Calculated properties

C12H12Te4 (space group C2/m), P = 4.5 GPa by HSE06+D3 -> computed band gap 0.66 eV
W5Ta (space group P4/mmm) by DFT-PBEsol -> computed band gap 0.00 eV
TaNbI6Br2 (space group C2), uniaxial [010] strain of -0.75% by HSE06+D3 -> computed band gap 0.86 eV
Mg2BeCd2HgS6 (space group Pm) by PBE0 -> computed band gap 3.38 eV
CsAgAu2Se2 (space group C2/m), C2/m-ordered, unlike-pair fraction 33% by hybrid DFT (HSE06) -> computed band gap 2.75 eV
C10H18Br2N4S2Sn (space group P-1), uniaxial [010] strain of +1.2% by HISS (remark: doubtful: the cells may differ in a second way, such as a distortion that only some of them made, so their differences needn't come from the stated change) -> computed band gap 4.97 eV
Cd3HgZn4Se8 (space group R3m), P = 4.5 GPa by DFT-PBEsol -> computed band gap 0.23 eV
Ag2ZnAsSeS3 (space group Cm), Cm-ordered, unlike-pair fraction 67% by MGGAC (remark: doubtful: the cells may differ in a second way, such as a distortion that only some of them made, so their differences needn't come from the stated change) -> computed band gap 0.00 eV